Computed values

Crystal; Space group; Functional; Result; expt.
ZnTiHf3; Cmcm; r²SCAN; "calculated density 10.94 g/cc; average nearest-neighbor distance ⟨dNN⟩ 2.925 Å; lattice parameter along the a axis 4.434 Å; unit cell dimension b 19.81 Å; c-axis length 4.483 Å; mean nearest-neighbour (NN) distance of titanium for a coordination number of 12 3.101 Å"; -
Sc8As3PSb4; I4/mmm; r²SCAN; "calculated density 5.009 g/cc; average nearest-neighbor distance ⟨dNN⟩ 2.823 Å; lattice parameter along the a axis 8.022 Å; c-axis length 11.36 Å; mean nearest-neighbour (NN) distance of arsenic for a coordination number of 6 2.849 Å; mean nearest-neighbour (NN) distance of phosphorus for a coordination number of 6 2.803 Å"; -
Fe5Ag3PtNi; Pmm2; PBEsol; "calculated density 10.62 g/cc; average nearest-neighbor distance ⟨dNN⟩ 2.541 Å; lattice parameter along the a axis 2.651 Å; unit cell dimension b 3.790 Å; c-axis length 13.33 Å; mean nearest-neighbour (NN) distance of platinum for a coordination number of 12 2.655 Å"; -
ordered NiBr1.25Cl0.75; P1; r2SCAN+rVV10; "calculated density 4.578 g/cc; average nearest-neighbor distance ⟨dNN⟩ 2.250 Å; lattice parameter along the a axis 6.792 Å; unit cell dimension b 6.896 Å; c-axis length 7.210 Å; mean nearest-neighbour (NN) distance of chlorine for a coordination number of 2 2.194 Å"; -
PdBiTe; P213; r²SCAN; "calculated density 9.663 g/cc; average nearest-neighbor distance ⟨dNN⟩ 2.777 Å; lattice parameter along the a axis 6.728 Å; mean nearest-neighbour (NN) distance of tellurium for a coordination number of 4 2.819 Å"; density 10 g/cm³ (michenerite, X-ray density, approximate), a = 6.656 Å (cobaltite type)
GaAl5Pd3Ru3; Cmm2; r²SCAN; "calculated density 8.355 g/cc; average nearest-neighbor distance ⟨dNN⟩ 2.577 Å; lattice parameter along the a axis 4.298 Å; unit cell dimension b 12.90 Å; c-axis length 5.931 Å; mean nearest-neighbour (NN) distance of gallium for a coordination number of 14 2.789 Å"; -
La4Lu2IrTe2; Amm2; PBEsol; "calculated density 9.046 g/cc; average nearest-neighbor distance ⟨dNN⟩ 3.075 Å; lattice parameter along the a axis 3.891 Å; unit cell dimension b 14.91 Å; c-axis length 8.559 Å; mean nearest-neighbour (NN) distance of lanthanum for a coordination number of 2 2.988 Å"; -
Ag3Br5; C2/m; r²SCAN; "calculated density 5.351 g/cc; average nearest-neighbor distance ⟨dNN⟩ 2.606 Å; lattice parameter along the a axis 11.82 Å; unit cell dimension b 6.383 Å; c-axis length 8.334 Å; lattice angle β of the conventional cell 134.5 degrees"; -
Zn2LuYP2O2; P2/m; r²SCAN; "calculated density 6.293 g/cc; average nearest-neighbor distance ⟨dNN⟩ 2.290 Å; lattice parameter along the a axis 6.669 Å; unit cell dimension b 3.852 Å; c-axis length 10.28 Å; lattice angle β of the conventional cell 102.5 degrees"; -
Rh4PtV3; Amm2; r²SCAN; "calculated density 11.56 g/cc; average nearest-neighbor distance ⟨dNN⟩ 2.641 Å; lattice parameter along the a axis 4.321 Å; unit cell dimension b 5.441 Å; c-axis length 9.282 Å; mean nearest-neighbour (NN) distance of rhodium for a coordination number of 12 2.686 Å"; -
FeAl3Y4I4; Cm; rev-vdW-DF2; "calculated density 4.781 g/cc; average nearest-neighbor distance ⟨dNN⟩ 2.845 Å; lattice parameter along the a axis 23.77 Å; unit cell dimension b 4.188 Å; c-axis length 7.326 Å; lattice angle β of the conventional cell 107.8 degrees"; -
Y5W2S12; C2/m; r²SCAN; "calculated density 4.598 g/cc; average nearest-neighbor distance ⟨dNN⟩ 2.550 Å; lattice parameter along the a axis 14.90 Å; unit cell dimension b 6.866 Å; c-axis length 8.869 Å; lattice angle β of the conventional cell 107.7 degrees"; -